dissociative electron ionisation of an isolated Pt(CO)3(PH3) molecule into Pt(CO)2(PH3)⁺, neutral CO and 2 outgoing electrons
functional: r²SCAN-D4//ωB97X-D3(BJ)
remark: not checked against measurements
thermochemical reaction threshold ΔE(0 K): 8.72 eV

amorphous Ga-Zn oxide (Ga:Zn = 1:5), Ga atom (neighbours O at 1.83, 1.84, 1.84 and 1.89 Å; nearest metal Zn at 2.96 Å), defect-free, quenched sample 2
functional: HSE06 ΔSCF on r²SCAN geometries
remark: not checked against measurements; a learned potential made the glass
Ga 2p BE shift vs. mean Ga BE of the defect-free film: -0.20 eV